DFT results

- pristine Ru(0001) against a methylated amorphous SiO2 model of SiOCH bearing 2.8 Si-CH3 and 1.4 OH groups per nm², initial uptake of (2,4-dimethylpentadienyl)(ethylcyclopentadienyl)ruthenium after the inhibitor acetylacetone (enol) (100 Pa; a layer with a one-molecule gap in each cell wherever it stays), precursor gas at 10 Pa: transition-state theory on rev-vdW-DF2//r2SCAN+rVV10 (no better than guessing on published processes) (remark: this method missed its lab check on sticking probabilities; first steps on ideal surfaces, not a film's selectivity; one patch of a glass that a learned potential made; the slab may have a lower form; this approach missed its lab check on selectivity; uptake on Ru(0001) may be too high; uptake on SiOCH may be too low) base-10 logarithm of the uptake rate on Ru(0001) relative to SiOCH at 250 °C 9.2, base-10 logarithm of the uptake rate on Ru(0001) relative to SiOCH at 350 °C 7.6